rev-vdW-DF2//r2SCAN+rVV10 run on 2,2,6,6-tetramethyl-3,5-heptanedione (enol) adsorbed on amorphous SiO2 with 4.1 Si-CH3 per nm², coverage 0.34 per nm², reacted: C12H23O2 (with CH3 from the surface, on Si) (remark: not checked against measurements; one small patch, and a learned potential made the glass; other products may be lower) finished: reactive adsorption energy from the gas (negative if exothermic) = -0.99 eV